Computed values

Calculations on Co2Sn2Ge (space group Pmma) with DFT-r2SCAN yield a net magnetization of 0.00 μ_B/atom.
Calculations on FePd7Be8 (space group Pm-3m) with DFT-r2SCAN yield a density of 8.40 g cm⁻³, a ΔE vs. competing phases of 27 meV per atom, a cohesive energy per atom of 4.48 eV atom⁻¹ and a Fermi-level density of states of 0.15 per eV per atom.
With r2SCAN+rVV10, we obtain for AgAuO2H2 (space group P1) a heat of formation of -0.59 eV atom⁻¹.
With DFT-r2SCAN, we obtain for TbInSiO5 (space group C2/c) a density of 6.43 g cm⁻³ and a ΔE vs. competing phases of 50 meV per atom.
With DFT-HSE06, we obtain for Ba2Ru2O7 (space group Ima2) a computed minimum direct band gap of 1.54 eV.
With DFT-r2SCAN, we obtain for Nb5N4 (space group Cm) a heat of formation of -1.20 eV atom⁻¹.
Calculations on In4As2S3 (space group P1) with r2SCAN+rVV10 yield a heat of formation of -0.53 eV atom⁻¹.
With DFT-r2SCAN, we obtain for rock-salt barium sulphide a heat of formation of -2.43 eV atom⁻¹. Experimentally, BaS (Fm-3m) has a formation enthalpy of -460 kJ/mol (298 K).
Calculations on TiW2Mn2 (space group R-3m) with DFT-r2SCAN yield a volume per atom of 14.5 Å³/atom.
With DFT-r2SCAN, we obtain for Ca2Fe3IrSi4 (space group P1) a bulk elastic modulus of 107 GPa.
Calculations on SrPrTc2O5N (space group I222) with DFT-r2SCAN yield a maximum altermagnetic splitting ΔE_max of 0.16 eV, a mean altermagnetic spin-splitting energy ⟨ΔE⟩ of 0.047 eV and a stabilization energy of the best altermagnetic state over the best non-altermagnetic state of 25.6 meV per magnetic atom.
With DFT-r2SCAN, we obtain for YInW2N6 (space group P21/c) (without spin polarization) a computed E_g of 2.26 eV.